r2SCAN meta-GGA run on monoclinic hafnium dioxide (P2₁/c), Niᵢ, in its lowest form at each charge (remark: the supercell may bias an open shell's anisotropy; not checked against measurements) finished: sensitivity of the defect formation energy to biaxial tensile strain in the (001) plane, charge state +1, electron chemical potential at the VBM = -125 meV/%, strain coefficient of the formation energy for uniaxial stress along [100], tension positive, charge state q = +1, EF = VBM = -62 meV/%
r2SCAN+rVV10 on r2SCAN geometries run on (101̄0) facet of wurtzite-structure ZnO, bare before replacement of O by 2 Cl at 1.5 nm⁻², recoil ejection of Zn from the surface, kick along the outward normal to the Zn atom, which has 2 Zn-O and 2 Zn-Cl bonds to the surface and lies 2.85 Å below the highest atom, 1.34 nm² cell at 0 K (remark: not checked against measurements) finished: neutral Zn removal energy at frozen geometry = 7.38 eV
transition-state theory on rev-vdW-DF2//r2SCAN+rVV10 run on 2×1 reconstruction of the clean Si(001) surface, reaction B2H6(g) → BH3* + BH3* (dissociative adsorption; the two halves go to opposite ends of two neighbouring dimers) at whichever two nearby dimer atoms give the lowest path (bare Si and bare Si), 2.36 nm² cell (remark: r2SCAN+rVV10 missed its lab check on barriers) finished: log10 of the reaction rate per free site in s⁻¹ from the gas at 1 Torr and 400 °C = 4.2, log10 of the reaction rate per free site in s⁻¹ from the gas at 1 Torr and 600 °C = 3.8, log10 of the reaction rate per free site in s⁻¹ from the gas at 1 Torr and 800 °C = 3.6, log10 of the reaction rate per free site in s⁻¹ from the gas at 1 Torr and 1000 °C = 3.5
PBEsol on rescaled r2SCAN geometries run on aluminium (Al) (Fm3̄m), Cu-F complex (substitutional Cu and off-center substitutional F on two Al sites), 108-site supercell, 3.34 Å apart, on lattice sites 2.82 Å apart, sharing 1 host neighbour, F beside 3 Al (remark: the same calculation in r2SCAN missed its lab check on indium's pairs in Cu and Ag; may include binding to the vacancy beside F; may not be converged with the k-mesh) finished: binding energy of the complex (positive if association is favoured) = 0.029 eV
r2SCAN meta-GGA run on quartz (silicon(IV) oxide) (P3₂21), Al(Si)–Sn(Si), net spin 2 μB at charge +1 and 1 μB at charge 0, in a metastable form at charge 0 (remark: one charge would lose its carrier to a band; depends on the cell's size; from an extrapolated curve; such values missed their lab check) finished: ΔE_rel at q = +1, initial geometry q = 0 = 0.39 eV, Huang-Rhys parameter for charge state +1, from the relaxed geometry of charge state 0 = 7.1
binary-encounter-Bethe (BEB) theory on G0W0 levels//ωB97X-D3(BJ) run on gaseous AlH2(SMe), name: dihydrido(methanethiolato)aluminium (remark: not checked against measurements) finished: total electron ionization cross section at 10 eV = 0.0766 Å², total electron ionization cross section at 12 eV = 0.758 Å², total electron ionization cross section at 15 eV = 2.37 Å², total electron ionization cross section at 20 eV = 5.28 Å², total electron ionization cross section at 30 eV = 8.88 Å², total electron ionization cross section at 50 eV = 11.1 Å²
PBEsol molecular dynamics run on GaN(0001) covered with ¾ Cl per top-layer Ga, one impact of a neutral 15 eV Ar atom, incident along the normal, aimed at a point 0.1 Å from the highest atom, which is Cl, on a line that passes 0.13 Å from Cl 2.1 Å above the top and 0.40 Å from Ga at the top, slab at 0 K (remark: not checked against measurements; one trajectory, not a mean) finished: post-relaxation number of broken bonds between the remaining slab atoms = 4, count of newly formed bonds among the remaining slab atoms after relaxation = 4
PBEsol on HSE06 geometries run on beta-trisilicon tetranitride, C(Si)–Hf(Si), charge -1, spin 1/2, about Cs symmetry, nucleus: N with 1 C at 1.46 Å and 2 Si at 1.74 to 1.78 Å, 1.46 Å from the atom with the most spin, mean of 2 alike (remark: the sign means little, as η is near 1) finished: ¹⁴N nuclear quadrupole coupling constant = -3.07 MHz
r2SCAN+rVV10 run on Ru(0001) with no preadsorbed species, band of the rock of CH3 bonded to N (the highest in wavenumber of 3 such; one mode per cell) at the reacting site before the step NMe2* → NMe* + CH3* (earlier: NMe2 is adsorbed alone), 1.0 nm² cell (remark: not checked against measurements) finished: IR band intensity per simulation cell (electric field along the surface normal) = 3.6 km/mol
r2SCAN molecular dynamics run on clean Mo(110) + 3.6 Br/nm², recoil ejection of Br from the surface, kick along the outward normal to the Br atom, which has 3 Br-Mo bonds to the surface and is outermost, 0.84 nm² cell at 0 K (remark: this method missed its lab check on differences between elements' cohesive energies; the fragment may still share charge with the slab where its flight was stopped; from the kinematics of one elastic head-on hit from behind, so not a sputtering threshold) finished: lowest helium ion kinetic energy that can impart the threshold recoil = 23.6 eV, lowest neon ion kinetic energy that can impart the threshold recoil = 6.67 eV, lowest argon ion kinetic energy that can impart the threshold recoil = 4.83 eV, lowest krypton ion kinetic energy that can impart the threshold recoil = 4.29 eV, lowest xenon ion kinetic energy that can impart the threshold recoil = 4.56 eV, electron energy at which the maximum energy transfer T_max equals the threshold recoil energy = 138 keV
optB88-vdW//rev-vdW-DF2 run on CHOH on EtCp-precovered Ir(111) (1.2 EtCp/nm²), 1.61 nm² cell (remark: the same calculation in rev-vdW-DF2 missed its lab check on clean surfaces) finished: formation energy (gas-phase references: CH₄, H₂O, H₂) = 1.02 eV
DFT (PBEsol) run on nickel (Ni) (Fm3̄m), isolated 1.21 nm thick (100) slab, 7 atomic layers finished: density of states at the Fermi level = 1.64 states/(eV atom)
r2SCAN+rVV10 run on bare amorphous Al₂O₃ surface, ligand transfer O* + Hacnac → O-H* + acnac* (acnac = 4-iminopent-2-en-2-olate), which hands acnac to a top Al atom (originally bonded to 3 O), 1.11 nm² cell (remark: not checked against measurements; one patch of a glass that a learned potential made) finished: E_ads before reaction (negative = bound) = -2.16 eV, reaction energy relative to the separated reactants = -2.48 eV, reaction energy from the separated reactants to the product, in the surface's lowest form found = -2.80 eV
RPBE run on Ge located at the Σ5 (001) twist grain boundary of fcc Rh, one solute atom per 0.72 nm² (remark: the same calculation in r2SCAN missed its lab check) finished: E_seg at the most favorable segregation site, relative to a substitutional site in bulk Rh (negative if bound) = -0.52 eV
r2SCAN+rVV10 run on free-standing (110) slab of monoclinic (P21/c) Hf₀.₅Zr₀.₅O₂ with 8 cation layers, Hf and Zr in alternate planes, with 1 NH3 taken up on each face per 38 Å² cell (remark: the same calculation in HSE06 missed its lab check; sensitive to the arrangement of H; the k-mesh can miss a band edge) finished: bulk-referenced ionization potential on the side with the higher vacuum level = 4.94 eV, ionisation energy I from bulk Ev at the face with lower E_vac = 4.77 eV
RPBE on r2SCAN+rVV10 geometries run on shorted capacitor of wurtzite Al0.67Sc0.33N (0001) on Pt(111) and under Zr-ended ZrN(111), 8 cation planes thick, ordered alloy with zigzag chains of the rarer cation, fcc Pt and rock-salt ZrN strained to fit the film, abrupt single-domain model, polarized toward the top interface (remark: the same calculation in HSE06 missed its lab check) finished: electron barrier height for polarization directed away from the interface = 1.48 eV, electron injection barrier at the electrode to which the polarization points = 0.31 eV, p-type Schottky barrier with polarisation pointing away from the interface = 1.19 eV, Φp (P pointing toward the interface) = 2.35 eV
DD-PBE0 on HSE06 geometries run on monoclinic zirconium oxide, Pb(Zr), charge -1, spin 1/2, about C1 symmetry, nucleus: O with 2 Zr at 2.00 to 2.10 Å and 1 Pb at 2.19 Å, 2.19 Å from the atom with the most spin (remark: this charge is never the stable one) finished: ¹⁷O isotropic hyperfine coupling constant = -60.8 MHz, A_dip(¹⁷O) (A∥ = A_iso + 2A_dip) = -14.9 MHz, ¹⁷O quadrupole coupling constant = -2.78 MHz, net spin within the atom's Voronoi cell = 0.093 electrons
PBE0-D3(BJ)/SMD//B3LYP-D4 run on titanium silicate model compound Si(OH)₃-OTi(OH)₃ undergoing neutral Si–O hydrolysis in aqueous medium, 3 further explicit waters, in pure water, associative path (remark: this method missed its lab check; the change with temperature is unreliable; the metal has fewer neighbors than in many solids, so may react far more easily than its film; the metal may hold too few waters; forms with a further bridge, which can be much lower, were left out) finished: log10 of the reaction rate per bond in 1/s from the Eyring equation for pure water at 80 °C = 1.1, log10 of the reaction rate per bond in 1/s from the Eyring equation for pure water at 160 °C = 1.5
PBE0-D3(BJ)/SMD//B3LYP-D4 run on the aqueous oxidation of the Si-Ge bond of Si(OH)2-Ge on an edge of a ten-atom cage cut from silicon and capped with H, as on a (100) face, with Si elsewhere (a cluster model of SiGe) by peracetic acid, 3 further explicit waters, etchant at 1 mol/L, multistep oxidation (remark: this method missed its lab check) finished: ΔG of the reactant complex vs. separated reactants (25 °C) = 2.9 kJ mol⁻¹, Gibbs energy of activation for TS1 measured from the separated reactants (Si-O formation and H transfer, 25 °C) = 64.9 kJ mol⁻¹, ΔG(separated reactants → intermediate adduct) at 25 °C = 62.8 kJ mol⁻¹, G(TS2) − G(separated reactants) at 25 °C (TS2: Ge–O formation, Si–Ge and O–O cleavage) = 63.9 kJ mol⁻¹, G_rel of the product complex (25 °C, reference: infinitely separated reactants) = -424.4 kJ mol⁻¹
HSE06 on r2SCAN geometries run on non-crystalline In–Ga–Zn oxide with [In]:[Ga]:[Zn] = 5:1:3, O atom (bonded to 4 In; to 3 In without the defect; 3.98 Å from the defect) at an O vacancy holding one H (charge -1; as H on metal; the missing O was bonded to 3 In and 1 Zn; nearest metals In at 1.6 Å, In at 2.0 Å, Zn at 2.1 Å, In at 2.7 Å and In at 3.4 Å) (remark: such values missed their lab check; a learned potential made the glass; it may ionize in a larger cell; metals trap two of the electrons, and in HSE06 such forms are almost never as stable as charge +1) finished: electric quadrupole coupling constant C_Q of the O-17 nucleus = 3.66 MHz
HSE06 hybrid DFT run on zinc-blende GaAs (F-43m), O on As's site next to Si on As's site, charge -1, spin 1/2, about C1 symmetry, nucleus: Ga with 4 As at 2.44 to 2.46 Å, 4.03 Å from the atom with the most spin (remark: this charge is never the stable one; the isotropic part lacks core polarization) finished: smallest-magnitude principal value of the ⁶⁹Ga hyperfine tensor = 135 MHz, gallium-69 hyperfine parameter along the principal axis of second-strongest coupling = 137 MHz, ⁶⁹Ga A-tensor eigenvalue of largest magnitude = 153 MHz
r2SCAN meta-GGA run on an O vacancy with added H and F near the interface of monoclinic HfO2(001) on amorphous SiO2, 0.2 Å into the monoclinic HfO2 from interface 1 (remark: one site in one model; the same calculation in HSE06 missed its lab check) finished: Et − EV (0/-2, m-HfO₂) = 4.52 eV
rev-vdW-DF2 run on bare tetragonal SrTiO3(001), TiO2-ended, ordered monolayer of the carboxylic acid C13H26O2 (R-COOH → RCOO* + H*, R = dodecyl, H* on a surface anion) (remark: not checked against measurements; a small difference, which magnifies errors) finished: differential reaction energy per molecule from 3.30 to 4.95 molecules/nm² (negative = favorable) = -1.8 eV
B3LYP-D4/C-PCM run on the transition state in the aqueous oxidation of the Si-B bond of SiH2(OH)-BH3⁻ (a cluster model of boron-doped silicon) by H2O2 with F⁻, 3 further explicit waters, etchant at 1 mol/L, its parts already together, one-step oxidation; at this point: Si-O forms, B-O forms, Si-B breaks, O-O breaks and H transfer (remark: continuum solvation is poor at so high a charge) finished: r(Si–B_leaving) = 2.076 Å, imaginary frequency magnitude = 565 cm-1, d(Si–O) of the forming bond = 1.890 Å, attack angle relative to the bond to the leaving group = 81 degrees
HISS run on C on O's site near the interface of amorphous SiO2 on amorphous InGaZnO4, 4.0 Å into the amorphous InGaZnO4 from interface 1 (remark: one site in one model; one charge is only metastable; includes a wider rearrangement of the stack; an unsure charge correction; the same calculation in HSE06 missed its lab check) finished: (+6/+5) charge transition level above the VBM of amorphous InGaZnO₄ = 5.61 eV
r2SCAN+rVV10//rev-vdW-DF2 run on Al(N(CH3)2)(acac) adsorbed on Al/Cu-terminated η2-CuAl(001) (axes b < c < a), acac: acetylacetonate (remark: the same calculation in rev-vdW-DF2 missed its lab check) finished: ΔEf (vs. Al(s), CH₄(g), H₂O(g), NH₃(g), H₂(g)) = 3.37 eV
r2SCAN meta-GGA run on interstitial Si near the interface of SiO2 on Si(001) (model 3), 5.4 Å into the Si from interface 1, bonded to 4 Si at charge +2, bonded to 4 Si at charge -1 (remark: one site in one model; shallow levels aren't counted; the defect moves or rebonds away from this site; its depth differs with its charge) finished: stable charge state at the Si VBM = 2 e, defect charge state with the Fermi level at the Si conduction band edge = 0.00 e
HSE06 hybrid DFT run on 4H-carborundum, Be(Si)–Sc(Si), 4H polytype, charge 0, spin 1/2, on the quasi-cubic site of Si and the quasi-cubic site of Si, about C1 symmetry, nucleus: C with 4 Si at 1.87 to 1.89 Å, 3.62 Å from the atom with the most spin finished: A_iso(¹³C) = 10.0 MHz, anisotropic ¹³C HFC A_aniso (A∥ = A_iso + 2A_aniso) = 2.93 MHz, net spin within the atom's Voronoi cell = 0.027 electrons, spin-up minus spin-down s occupation in the atom's PAW sphere = 0.002 electrons, local p-channel spin population (PAW-sphere projection) = 0.015 electrons
r2SCAN + T-matrix and Boltzmann transport run on cubic diamond (carbon), Naᵢ, charge -1, no free-carrier scattering, 1e20 defects/cm³ (remark: this method missed its lab check on dopants that give free carriers) finished: lattice thermal conductivity at 300 K with a boundary scattering length of 20 nm = 53.5 W/m·K, lattice thermal conductivity at 300 K with a boundary scattering length of 100 nm = 117 W/m·K, lattice thermal conductivity at 300 K with a boundary scattering length of 1000 nm = 198 W/m·K
RPBE run on diffusion of the pair of substitutional Ti and a vacancy on Cu sites in bulk θ-CuAl2 (remark: not checked against measurements; the defect's lowest form includes an antisite, and might come apart; a path might leave an antisite behind) finished: diffusion barrier = 0.93 eV
LAK on r2SCAN geometries run on amorphous indium zinc oxide with an atomic In:Zn ratio of 1:1, O atom (bonded to 1 In and 2 Zn; to 2 In and 2 Zn without the defect; 2.90 Å from the defect) at an O vacancy (charge 0; the missing O was bonded to 1 In and 2 Zn; nearest metals In at 1.2 Å, Zn at 1.8 Å, Zn at 1.8 Å, In at 3.4 Å and Zn at 3.5 Å) (remark: such values missed their lab check; a learned potential made the glass) finished: electric quadrupole coupling constant C_Q of the O-17 nucleus = 3.25 MHz
r2SCAN with HSE06 band edges run on B-Ta2O5 (C2/c), Cu on Ta's site (remark: a further charge may be stable; this method missed its lab check) finished: highest stable charge state = 3 e